Crystal, Space group, Case, Theory, Remark, Surface formation energy [J/m^2]
MoPt2(110) surface, #71, 6.8 Å film, PET-OMat-S (machine-learned potential), -, 1.97
Ag4Zn5Al(110) surface, #123, 7.9 Å film, AM05, doubtful: it includes the strain energy of another functional's geometry, 1.36
TaAu5, P4/mmm, "(110) surface, 8.2 Å film", r2SCAN, -, 1.37
Ti3Ir2NiIn2Al(010) surface, #38, 19.0 Å film, PBEsol, -, 1.98
Na2Li2HfO4(001) surface, #12, 12.2 Å film, BEEF-vdW, doubtful: it includes the strain energy of another functional's geometry, 0.50
MgHf2S4(001) surface, #12, 5.5 Å film, HSE06, doubtful: it includes the strain energy of another functional's geometry, 1.67
CrRu3(100) surface, #59, 8.4 Å film, r2SCAN+rVV10, -, 2.97
Sc3SiSe2(100) surface, #71, 7.6 Å film, PET-OMat-S (machine-learned potential), -, 1.08
Ti2PtAl3, Cmmm, "(010) surface, 12.0 Å film", LDA, doubtful: it includes the strain energy of another functional's geometry, 2.11
Ba2Sr4Bi3O2(101) surface, #139, 9.9 Å film, WC, doubtful: it includes the strain energy of another functional's geometry, 0.54
BaCaGe(100) surface, #62, 4.2 Å film, PBEsol, -, 0.56
Mg4NiAu2(10-10) surface, #166, 3.9 Å film, r2SCAN, -, 1.12
YSc2Sb3(100) surface, #139, 8.4 Å film, HSE06, doubtful: it includes the strain energy of another functional's geometry, 1.05
Ti2CrCN2(010) surface, #71, 8.3 Å film, MS-B86bl, doubtful: it includes the strain energy of another functional's geometry, 1.37
LaVO4(100) surface, #125, 8.6 Å film, PET-OMAD-S (machine-learned potential), -, 0.22
HfZrB4, P6/mmm, "(11-20) surface, 7.9 Å film", MACE-MPA-0 (machine-learned potential), -, 3.03
Pb4SnSe4Te, R-3m, "(11-20) surface, 6.5 Å film", r2SCAN, -, 0.50
Hf2NbMoC4(11-20) surface, #160, 8.0 Å film, PBEsol, -, 3.34
HfVO4(001) surface, #14, 4.9 Å film, r2SCAN, -, 1.21
La2OS2, Cmc21, "(010) surface, 22.9 Å film", r2SCAN, -, 0.88
Cu2HgSiSe2Te2(110) surface, #42, 14.8 Å film, r2SCAN+D3(BJ), doubtful: it includes the strain energy of another functional's geometry, 0.61
Mg2NbPd3(110) surface, #123, 10.3 Å film, HSE06, doubtful: it includes the strain energy of another functional's geometry, 1.44
NbMo6(0001) surface, #166, 12.7 Å film, r2SCAN, -, 3.40
Ga3PSb2(11-20) surface, #156, 4.2 Å film, PET-OMat-S (machine-learned potential), -, 0.35